We ran r²SCAN on an O vacancy with 2 N in place of 2 O beside it near the interface of Al2O3 on Al0.25Ga0.75N(0001) (0.8 Å into amorphous Al₂O₃ from interface 1 (Ga face, (0001), of Al₀.₂₅Ga₀.₇₅N)) (remark: one site in one model; one charge is only metastable; the glass itself may hold the carrier; the same calculation in HSE06 missed its lab check) and found that its +4/+3 CTL relative to the Al₀.₂₅Ga₀.₇₅N VBM is -0.57 eV, its +3/+1 CTL relative to the Al₀.₂₅Ga₀.₇₅N VBM is -0.12 eV and its +2/+1 CTL relative to the Al₀.₂₅Ga₀.₇₅N VBM is -0.48 eV. We ran transition-state theory with Eckart tunneling on ωB97M-V//ωB97X-D3(BJ) on the gas-phase oxidative-addition pathway from Ru(CH₂CHCH₂)₂ + CH₃OH to RuH(CH₂CHCH₂)₂(CH₃O) (remark: this method missed its lab check on rates; may be far slower at low pressure) and found that its log10 P_rxn (per collision, T = 100 °C, high-pressure limit) is -9.8, its log10 P_rxn (per collision, T = 200 °C, high-pressure limit) is -8.9, its log10 P_rxn (per collision, T = 300 °C, high-pressure limit) is -8.3 and its log10 P_rxn (per collision, T = 400 °C, high-pressure limit) is -7.8. We ran LAK on r2SCAN geometries on an O atom (bonded to 3 Ga and 1 Zn; 2.52 Å from the defect) at an O vacancy (charge +2; the missing O was bonded to 2 Ga and 1 Zn; nearest metals Zn at 1.8 Å, Ga at 2.0 Å, Ga at 2.4 Å, Ga at 3.0 Å and Zn at 3.2 Å) in amorphous Ga-Zn-O with Ga:Zn = 1:1 (remark: such values missed their lab check; a learned potential made the glass) and found that its ¹⁷O quadrupolar coupling constant C_Q is 4.07 MHz. We ran r²SCAN on a Zn atom (bonded to 4 O at 1.87 to 2.09 Å) in amorphous In-Zn-O with In:Zn = 1:2 (quenched, defect-free, sample ID 4) (remark: such values missed their lab check; a learned potential made the glass) and found that its ⁶⁷Zn quadrupolar coupling constant C_Q is -23.0 MHz and its EFG tensor asymmetry is 0.88. When transgranular (lattice) diffusion of H in fcc Au is calculated with GGA-PBEsol (remark: the same calculation in r2SCAN missed its lab check), the interstitial H hop barrier is 0.12 eV. When the reaction Zr(acac)3* + F* → Zr vacancy + ZrF(acac)3(g) at a top Zr atom (originally bonded to 6 F; already out on the surface, 6.4 Å from its lattice site) on fluorinated monoclinic ZrO2(-111), with 18.0 F per nm² (in a rebuilt form of the surface, 1.33 nm² cell) is calculated with rev-vdW-DF2//r2SCAN+rVV10 (remark: not checked against measurements; crowded by its periodic images; the surface has many rebuilt forms, and lower ones may exist; the surface is metastable, as it has a lower form), the E_des of the etch product is 3.33 eV. When the removal of one surface atom as CF4(g) on initially bare 4H-SiC(11-20), after adsorbing 14.9 F per nm² (1.07 nm² cell) is calculated with RPBE//r2SCAN+rVV10 (remark: not checked against measurements; a rebuilt layer, which a real surface needn't reach; an upper bound), the energy cost of removal at the easiest site found, with any ligands abstracted from the surface is 4.70 eV. We ran r2SCAN+rVV10 on the added Zr atom (originally bonded to 6 F) carrying 2 NMe3 on β-ZrF₄(100) + 1 ZrF₄ unit (1.54 nm² surface cell) and found that its q_Bader(Zr) is 2.77 e, its total Bader charge of the ligands is 0.33 e, its outward atomic displacement of Zr is 0.38 angstrom, its bond length from the Zr atom to its nearest bonded surface atom is 2.15 angstrom and its number of remaining Zr–surface bonds is 4. When Ag on Zn's site next to N on O's site in wurtzite ZnO in P63mc (in its lowest form at each charge) is calculated with HSE (remark: not checked against measurements), the lowest eigenvalue of the elastic dipole tensor in charge state +2, with the Fermi level at the VBM (positive for lattice expansion) is 18.8 eV, the median eigenvalue of P_ij for q = +2 and E_F = E_v (positive = lattice expansion) is 24.2 eV and the highest principal component of the elastic dipole tensor, P_max (charge state +2, Fermi level at the valence band maximum, positive for expansion of the host) is 25.8 eV. When the reaction SiHCl₃* → SiHCl₂* + Cl* on Ni-terminated δ-Ni₂Si(100) (axes b < a < c) precovered with 2.9 CH₂CHCH₂ per nm² (surface cell area 1.05 nm²) is calculated with rev-vdW-DF2 (remark: the barrier may be too high, as the path starts above the reactants' lowest state; the layer rearranges into a higher form than its reference, and a lower one may exist), the d(Cl–Si) at the transition state for the bond being cleaved is 2.83 angstrom, the imaginary frequency of the transition state (magnitude, rigid slab) is 131 cm-1, the q_ads(TS), net Bader charge is -0.60 e and the ΔZPE‡ (forward) is -0.03 eV. When the point defect Sb_Y in bixbyite Y₂O₃ (charge +1, spin 1/2, on the Y site with 6 O at a mean 2.28 Å, about C3 symmetry, nucleus: Y with 6 O at 2.24 to 2.33 Å, 4.01 Å from the atom with the most spin, mean of 3 alike) is calculated with r2SCAN on HSE06 geometries (remark: this charge is never the stable one), the net spin within the atom's Voronoi cell is 0.004 electrons. When wurtzite AlN with Ca on 4.17% of the cation sites and Sn on 4.17% of the cation sites (stress-free, one quasi-random Al44Ca2Sn2N48 cell, uniform polarization reversal through the layered hexagonal structure) is calculated with r2SCAN+rVV10, the volume per cation at the transition state is 20.38 Å^3, the saddle-point c/a ratio is 1.289 and the calculated band gap (at the transition state) is 3.01 eV. We ran B3LYP-D4/C-PCM on the intermediate in the aqueous oxidation of the Si-H bond of SiH(GeH3)(OH)-H (a cluster model of SiGe) by HO2⁻ (3 further explicit waters, etchant at 1 mol/L, multistep oxidation; at this point: adduct) and found that its Si–H(leaving group) distance is 1.493 angstrom. We ran PBEsol with a finer k-mesh on r2SCAN+rVV10 geometries on (0001)-oriented wurtzite Al₀.₆₇Sc₀.₃₃N sandwiched between bottom Pt(111) and top Pd(111) in short circuit (8 cation planes thick, ordered alloy with zigzag chains of the rarer cation, fcc Pt and fcc Pd strained to fit the film, abrupt single-domain model, at the top electrode) (remark: the same calculation in r2SCAN+rVV10 missed its lab check; includes any change in the interface's bonding) and found that its switching-induced shift of the electron injection barrier (P away from minus toward the electrode) is 0.23 eV. When C on Si's site next to interstitial Na in alpha-quartz SiO2 in P3221 (charge 0, spin 1/2, about C1 symmetry, nucleus: Na with 6 O at 2.10 to 2.77 Å, part of the defect, 2.91 Å from the atom with the most spin) is calculated with PBEsol on HSE06 geometries, the sodium-23 electric quadrupole coupling constant eQV_zz/h is -6.20 MHz and the net spin within the atom's Voronoi cell is 0.007 electrons. When Y substituting for Nb in amorphous Ni₆₀Nb₄₀ (site-averaged) is calculated with PBEsol on r2SCAN geometries (remark: not checked against measurements; a learned potential made the glass; only 1 site gave a value; sites were chosen for an easy hop of the host's atom), the attractive interaction energy with a neighbouring Nb vacancy (negative if repulsive) is 0.21 eV and the vacancy exchange barrier with a neighboring Nb vacancy is 0.17 eV.